At the PBEsol on HSE06 geometries level, Ga on Mg's site next to Li on Mg's site in MgO in Fm-3m (charge +1, spin 1/2, about Cs symmetry, nucleus: Mg with 6 O at 2.00 to 2.22 Å, 2.22 Å from the atom with the most spin) (remark: HSE06, which gave the structure, may spread the hole too far) shows a ²⁵Mg quadrupolar coupling constant CQ of 1.64 MHz and a N↑ − N↓ in the atom's Voronoi cell of 0.003 electrons.